AgPd3S4 [No. 65] by r²SCAN => elastic shear modulus 15 GPa, modulus of elasticity 44 GPa
Cu2ZnGeTe2S2 [No. 1] by r²SCAN+rVV10 => volume per atom 22 Å3/atom
NbSbO5 [P-1] by G0W0@r²SCAN (with r²SCAN's spin-orbit coupling added) => computed min. direct gap (G0W0, incl. SOC) 4.61 eV, smallest vertical gap minus band gap by single-shot GW including spin-orbit effects 0.13 eV
rubidium perchlorate [No. 164] by HSE06 => computed smallest direct gap 7.72 eV
Cu2Ge2Te3 [R-3m] by r²SCAN => computed energy gap 0.4 eV
TaCoIr2 [No. 123], neutral V_Co center by r²SCAN => vacancy-induced change in total magnetic moment 1.83 μB
GdTi16Ge15O48 [No. 1] by r²SCAN+U+rVV10 => crystal density 4.29 g cm⁻³, energy relative to the most stable decomposition products 134 meV/atom
Ag2CdSnSe2S2 [Pc] by r²SCAN+rVV10 => incompressibility 53 GPa
BaTiN2 [No. 61] by r²SCAN => total magnetic moment per atom 0.0 μ_B/atom
CoCu2Be8Al [No. 160] by r²SCAN => crystal density 4.47 g cm⁻³, energy relative to the most stable decomposition products 33 meV/atom, cohesive energy per atom 4.08 eV per atom, density of states at the Fermi level 0.19 per eV per atom
Cu2HgAl2Te5 [No. 20] by r²SCAN+rVV10 => total magnetic moment per atom 0.0 μ_B/atom
CuIn31P31At [No. 160] by r²SCAN+rVV10 => volume per atom 26 Å3/atom
Cr2GeO5 [No. 15] by r²SCAN => incompressibility 209 GPa
K6CaHg4Se4 [No. 215] by HSE06 => computed energy gap 2.7 eV
Zn4TiGe2SiN8 [No. 3] by r²SCAN+U, scaled to measurement => Mn²⁺ emission energy (r2SCAN+U) 1.97 eV
barium molybdate [No. 33] by r²SCAN+U => crystal density 4.84 g cm⁻³, energy relative to the most stable decomposition products 38 meV/atom [experiment: BaMoO4 (I41/a): density = 4.975 g/cm³ (298 K)]
Mn4SnBi3 [P63/mmc] by r²SCAN+rVV10 => crystal density 8.72 g cm⁻³, energy relative to the most stable decomposition products 22 meV/atom, cohesive energy per atom 3.16 eV per atom, density of states at the Fermi level 0.32 per eV per atom
Cu2HfCl6 [No. 148] by HSE06+D3 => computed smallest direct gap 3.71 eV, computed band gap including spin-orbit coupling 3.48 eV, crystal density 4.27 g cm⁻³, energy relative to the most stable decomposition products 3 meV/atom
Mg4Cd10SiTe16 [I-42m] by r²SCAN+rVV10 => volume per atom 34 Å3/atom
GdBi3O6 [Ia-3] by r²SCAN => volume per atom 17 Å3/atom
RbScTe2O8 [No. 13] by r²SCAN+rVV10 => incompressibility 87 GPa
Ca3InTe4 [No. 129] by r²SCAN => computed energy gap 0.0 eV
Mn2Co [I4/mmm], (001) surface by r²SCAN => workfunction 4.0 eV
B3ON2F [No. 62] by r²SCAN+D4 => crystal density 2.36 g cm⁻³, energy relative to the most stable decomposition products 36 meV/atom